Formula & Space group & System & Theory & Remark & Result \\
\hline
clean Rh(111) surface after uptake of 4.0 F atoms/nm² & - & cell area 0.75 nm² & r2SCAN+rVV10 & r2SCAN+rVV10's magnetism here may be an artefact; this method missed its lab check on level shifts & electron work function 5.90 eV; Δφ vs. the unmodified surface 0.66 eV \\
NbAs (niobium arsenide) & I4₁md, No. 109 & unsupported (112) film with a thickness of 0.68 nm, made, asymmetric slab of 6 atomic layers, ordered Cl adlayer (3.2 atoms/nm²) on the Nb-terminated top surface & PBEsol on rescaled r2SCAN geometries & this method missed its lab check on elements' work functions & mean work function φ (upper and lower surfaces) 4.60 eV \\